DFT results

compound; symmetry; case; functional; remark; result
Ti3Co3RuAl; C2221; -; PBEsol; -; "density of states within about 0.4 eV of the Fermi energy 0.785 states/eV per atom; spin polarization around the Fermi energy 21.20 %; G_VRH 78.49 GPa; Hill-averaged Young's modulus 206.4 GPa; max. Γ phonon freq. (computed cell) 390.3 cm-1; max. atomic spin moment ms 0.707 μB"
La2Cu3MnGe4; P-4m2; -; HSE06; -; "density of states within about 0.4 eV of the Fermi energy 0.223 states/eV per atom; spin polarization around the Fermi energy 19.03 %; max. atomic spin moment ms 4.210 μB"
Sc5AsSe5(100) surface; C2/m; 5.7 Å slab; r2SCAN+D3(BJ)-ATM+SOC; -; density of states within about 0.2 eV of the Fermi energy 0.413 states/eV per atom
HfCoSn; P-62c; neutral Co_Hf, supercell size: 36 atoms, reference: pure elements; SevenNet-0 (machine-learned potential); -; formation energy 2.08 eV
YbZnSn(10-10) surface; P6_3mc; 8.0 Å slab; r2SCAN+SOC; -; work function Φ 4.49 eV
PtRh2CoAl4; C2/m; -; r²SCAN; doubtful: the cells may differ in a second way, such as a distortion that only some of them made, so their differences needn't come from the stated change; "lattice constant a 7.508 Å; unit-cell parameter b 4.062 Å; lattice parameter c 7.531 Å"
MgFeAlO4; Imma; neutral Fe-on-Mg antisite, 28-atom cell; PBEsol; -; "total spin moment per cell 0.000 μB; max. atomic spin moment ms 3.858 μB"
ZnO; P3m1; neutral H_i, 30-atom supercell, O-rich conditions; MACE-MPA-0 (machine-learned potential); doubtful; formation energy 0.85 eV
Rb2TiF5(010) surface; Immm; 6.3 Å slab; LDA; -; work function Φ 2.18 eV
VW2Si6; I4/mmm; -; PBEsol; -; volume per atom 13.1 Å3/atom
Cd3Hg2S4Te; Imm2; (010) surface, 8.5 Å film; HISS; -; electron affinity 4.11 eV
Ge7S2Se2Te3; Cm; neutral Ge-on-Te antisite (site 2 of 3), 56-atom cell, from the pure elements; r²SCAN; doubtful: it includes the strain energy of another functional's geometry; formation energy 1.26 eV
Mn6Fe4CoGe; Amm2; -; PBEsol; -; formation energy from the elements 0.03 eV/atom
Hf5MnRh4(101) surface; P4/mmm; 9.4 Å slab; r²SCAN; -; work function Φ 3.75 eV
Sr5Ga9; C2/m; neutral V_Sr (18-fold site), 42-atom supercell, Sr-rich conditions; r2SCAN-L; doubtful: it includes the strain energy of another functional's geometry; formation energy 1.04 eV
InGa4NAs4(11-20) surface; R3m; 7.8 Å slab; r2SCAN+D3(BJ); -; electron affinity 4.12 eV